Simulation summary

rhombohedral indium gallium zinc oxide (R3m), Sc_Ga, ordered model, q = 0, defect density 1e20 cm⁻³, orientational average | HSE06 (partly with r²SCAN force constants) + T-matrix and Boltzmann transport (remark: the same calculation in r2SCAN missed its lab check; the real, disordered material conducts heat much less well) | lattice thermal conductivity at 300 K (free paths limited by boundaries to 20 nm): 5.78 W/(m K) | lattice thermal conductivity at 300 K (free paths limited by boundaries to 100 nm): 10.5 W/(m K) | lattice thermal conductivity at 300 K (free paths limited by boundaries to 1000 nm): 17.8 W/(m K)